We ran r2SCAN+rVV10 on FeCu₂I₄ in I4̄, no. 82 and found that its bulk modulus K is 27 GPa.
We ran r2SCAN+rVV10 on Al₃AgP₂Te₂ in P4̄m2, no. 115 and found that its bulk modulus K is 67 GPa.
When InSc₃SrO₂ in P4/nmm, no. 129 is calculated with r2SCAN, the bulk modulus K is 63 GPa.
When HfSb₆SiTe₁₂ in P3m1, no. 156 is calculated with r2SCAN+rVV10, the bulk modulus K is 30 GPa.
We ran r2SCAN on Sc2BiSe in R-3m and found that its bulk modulus K is 73 GPa.
When WBa₂LiO₆ in Fm3̄m, no. 225 is calculated with r2SCAN, the bulk modulus K is 89 GPa.
When CaGeAs in Cmcm, no. 63 is calculated with r2SCAN+rVV10, the bulk modulus K is 50 GPa.
When Zr2TaSi2 in P4/mbm is calculated with r2SCAN, the bulk modulus K is 165 GPa.
We ran r2SCAN on YbNiGe in Pnma and found that its bulk modulus K is 100 GPa.
We ran r2SCAN+U on Mg3MnO4 in I4/mmm and found that its bulk modulus K is 163 GPa.
When ZnCo₂Nb in Fm3̄m, no. 225 is calculated with r2SCAN, the bulk modulus K is 179 GPa.
When Co₅FeSc₂Si₂ in P4/mbm, no. 127 is calculated with r2SCAN, the bulk modulus K is 161 GPa.
When Bi₃AuPd in P2₁/m, no. 11 is calculated with r2SCAN, the bulk modulus K is 62 GPa.
We ran r2SCAN on SrLa2Cu2O7 in I4/mmm and found that its bulk modulus K is 157 GPa.
We ran r2SCAN on SiC in Pbam, no. 55 and found that its bulk modulus K is 223 GPa. Experiment gives SiC (phase not stated) a bulk modulus of 210 GPa (polycrystal, 298 K).
We ran r2SCAN on CoRuAl2 in Fm-3m and found that its bulk modulus K is 185 GPa.